## ZnO (zinc oxide), Na–S defect pair (Na_Zn–S_O), charge +3, C1 but nearly Cs symmetry
RPBE at r2SCAN's lattice results
remark: further local modes may be missing
mean distance from S to 2 O neighbours (for the defect's S): 1.640 Å